one-shot HSE06 on r²SCAN+rVV10 orbitals and geometries run on a free-standing (101) film of 8 cation layers cut from polar orthorhombic (Pca21) Hf0.5Zr0.5O2, polar axis c, Hf and Zr in alternate planes, 1×2 cell, with 3 × (OH⁻ added on the positive face and H⁺ added on the negative face) per 74 Å² cell (remark: this method missed its lab check; sensitive to the arrangement of H; the k-mesh can miss a band edge) finished: IE from the bulk valence band edge (P⁺ face) = 7.19 eV, ionization energy from the bulk VBM at the negative polar surface = 6.18 eV
one-shot HSE06 on r²SCAN+rVV10 orbitals and geometries run on free-standing (211) slab of antipolar orthorhombic (Pbca) HfO2 with 5 cation layers, indexed on a 10.0 × 5.2 × 5.0 Å cell, at +1.5% biaxial strain, bare (remark: not checked against measurements; the k-mesh can miss a band edge) finished: ionization energy averaged over both surfaces = 7.71 eV, electron affinity averaged over both surfaces = 2.18 eV, computed E_g (counting any surface states) = 5.53 eV
r²SCAN+rVV10 run on a free-standing (101) film of 8 cation layers cut from polar orthorhombic (Pca21) ZrO2, polar axis c, with 5 H2O taken up on each face per 37 Å² cell (remark: not checked against measurements; it may have no barrier to the lower form; some molecules are loosely bound and turn easily; sensitive to the arrangement of H; only metastable; the k-mesh can miss a band edge) finished: IE (positive polar face) = 3.92 eV, IP (P⁻ surface) = 7.50 eV, electron affinity E_vac − E_C on the side with positive bound polarization charge = 0.81 eV, electron affinity E_vac − E_C on the side with negative bound polarization charge = 4.39 eV, computed E_g (counting any surface states) = 3.11 eV